| crystal | symmetry | case | functional | result |
|---|---|---|---|---|
| Sn₃Ge₂ | C2, no. 5 | - | PBEsol | electronic DOS in a window of about ±0.4 eV centered on the Fermi energy 0.115 states/eV per atom |
| ScMnNi₄ | F4̄3m, no. 216 | substitutional copper impurity at the nickel site (CuNi), substitution level 1/16 | r2SCAN | electronic DOS in a window of about ±0.4 eV centered on the Fermi energy 0.722 states/eV per atom; spin polarization near E_F -47.01 %; total spin moment per cell 21.49 μ_B; highest spin moment of any atom 4.121 μ_B |